DFT results

crystal & case & theory & remark & (-1/0) defect level below the bottom of the conduction band [eV] & (-2/-1) defect level below the bottom of the conduction band [eV] & (-1/0) defect level above the top of the valence band [eV] & (-2/-1) defect level above the top of the valence band [eV] \\
\hline
amorphous InGaZnO$_{4}$ containing an O_i defect & at a site where it rests at charge 0 as a peroxide ion, with O bonded to Zn at 2.05 Å, Ga at 2.07 Å, and O bonded to Ga at 1.95 Å, Zn at 2.10 Å, In at 2.28 Å & r²SCAN & a learned potential made the glass; not checked against measurements, and a related check on crystals missed; a single hole may be bound too weakly; one site in one model & 1.07 & 0.85 & 0.18 & 0.39 \\